First-principles data

| compound | symmetry | case | functional | remark | result |
|---|---|---|---|---|---|
| interstitial F in amorphous In-Ga-Zn oxide (In:Ga:Zn = 2:2:1) | - | at a site where it rests at charge -1 as a fluoride ion, with F bonded to In at 2.13 Å, In at 2.16 Å, Fermi level at the conduction band minimum, against ½F2 | DD-PBE0 | a learned potential made the glass; not checked against measurements; one site in one model | formation energy (charge -1) -3.41 eV |
| amorphous SiO2 after drying, with exposed, strained Si and a free OH coverage of 1.4 per nm² | - | GeCl4 adsorbed, in-plane cell area 1.45 nm², pressure of the gas 10 Pa | transition-state theory on rev-vdW-DF2//r2SCAN+rVV10 | not checked against measurements; one patch of a glass that a learned potential made; the slab has a lower form | log10 of the equilibrium fractional coverage by the intact molecule, ignoring reactions (250 °C) -8.2 |
| zirconium-doped HfO2 in the polar Pca2_1 phase, Zr on 75% of cation sites | - | zero external stress, one Zr24Hf8O64 SQS supercell, one domain, index 1 for the long axis and 3 for the polar axis, pointing along P relative to fluorite | PBEsol | not checked against measurements | piezoelectric constant e33 -1.50 C/m²; piezoelectric constant e31 -1.55 C/m²; piezoelectric constant e32 -1.68 C/m²; piezoelectric constant e15 -0.25 C/m²; piezoelectric constant e24 0.76 C/m² |
| Si/Ti-terminated Ti5Si3(0001) with adsorbed TiI | - | - | RPBE//rev-vdW-DF2 | the same calculation in rev-vdW-DF2 missed its lab check; its magnetic state may differ from rev-vdW-DF2's; some starts fell apart, so it may be short-lived | formation energy (against Ti(s), HI(g) and H2(g)) -2.19 eV |
| TiN | Fm-3m | Pd migration by the vacancy mechanism, on N's site, paired with a vacancy of N | r2SCAN | - | Bader charge of Pd (at the transition state) -1.20 e; magnetic moment of Pd (at the transition state) 0.0 μB; relaxation volume (at the transition state) 20.0 Å³; shortest Pd-Ti distance (at the transition state) 2.31 Å; shortest Pd-N distance (at the transition state) 2.91 Å |
| Sc-substituted wurtzite GaN (41.7% cation-site substitution) | - | (0001) film, biaxial strain ε = +2%, one Ga28Sc20N48 quasirandom cell, no domain walls | r2SCAN | the same calculation in r2SCAN+rVV10 missed its lab check | piezoelectric constant d33,f of a clamped film (along its normal) 17.35 pm/V |
| monolayer of MoS2, then modified (added O: 0.7 per nm²) | - | recoil ejection of SO from the surface, 4.398 eV center-of-mass recoil of SO along the outward normal, with its S atom 1.47 Å below the highest atom and 3 S-Mo bonds to the substrate, cell area 1.40 nm², T = 0 K, one trajectory | r2SCAN molecular dynamics | - | force pulling the SO back (at 14 fs) 4.56 eV/Å; force pulling the SO back (at 34.02 fs) 4.09 eV/Å; force pulling the SO back (at 91.02 fs) -0.10 eV/Å; force pulling the SO back (at 151.01 fs) -0.10 eV/Å |
| film of SiO2 on (001) Si0.5Ge0.5 fully strained to Si | - | Si atom (bonded to 2 O at 1.64 to 1.65 Å and 2 Si at 2.31 to 2.33 Å; 0.9 Å into the Si0.5Ge0.5 from the interface) in a stack | HSE06 | one small model of the interface; the alloy is an ordered stand-in | intrinsic-atomic-orbital (IAO) charge of Si (ground state) 1.02 e |
| the reaction Hf(N(CH3)2)2* → Hf(N(CH3)2)* + N(CH3)2* on Hf/N-terminated HfN(100) | - | - | rev-vdW-DF2 | this method puts whole depositions too far uphill; the program warned about an electronic state | reaction energy (each species adsorbed separately) 1.29 eV |
| hydroxylated monoclinic HfO2(-111) with 2.3 terminal and 2.3 bridging OH/nm² | - | reaction O-H* + Hf(OMe)4 → O-Hf(OMe)3* + MeOH (first ligand exchange), A = 1.31 nm² per surface cell | r2SCAN+rVV10 | - | H-O distance at the transition state (a bond that the reaction forms) 1.06 Å; Hf-O distance at the transition state (a bond that the reaction forms) 2.69 Å; O-H distance at the transition state (a bond that the reaction breaks) 1.40 Å; Hf-O distance at the transition state (a bond that the reaction breaks) 2.22 Å; lower bound on the transition state's imaginary frequency 39 cm-1 |
| the product complex of the gas-phase ligand exchange GaF3 + Zn(C2H5)2 → Ga(C2H5)F2 + Zn(C2H5)F | - | singlet | ωB97X-D3(BJ) | - | Ga-F distance (bond that the reaction breaks) 1.91 Å; Ga-F Mayer bond order (bond that the reaction breaks) 0.50; Zn-C distance (bond that the reaction breaks) 4.44 Å; Zn-C Mayer bond order (bond that the reaction breaks) 0.00; Ga-C distance (bond that the reaction forms) 1.94 Å; Ga-C Mayer bond order (bond that the reaction forms) 1.04 |
| gas-phase reaction WH2Cp2 → WHCp2 + H | - | - | optB88-vdW//PBE0-D3(BJ) | not checked against measurements | reaction enthalpy at 298 K 315.4 kJ/mol |